DFT results

LaMg₃Sb₃ (lanthanum magnesium antimonide) in R-3 | r2SCAN+rVV10 | formation energy from the elements: -0.8 eV/atom
BaPoO3 in Pnma | DFT-r2SCAN | density ρ: 7.72 g/cm³ | E_hull (compound itself excluded from the hull): -31 meV per atom | cohesive energy: 4.50 eV/atom
Gd₄NiGe₃O₁₃ in P6₃ | DFT-r2SCAN (remark: the magnetic order is undecided) | largest atomic magnetic moment: 6.91 μ_B | saturation magnetic polarisation Js: 0.00 T | min(E_non-FM) − EFM: 0.0 meV per magnetic atom
Ba2PbSi2O6(SO4) in Pnma | DFT-r2SCAN | magnetic moment per atom: 0.0 Bohr magnetons per atom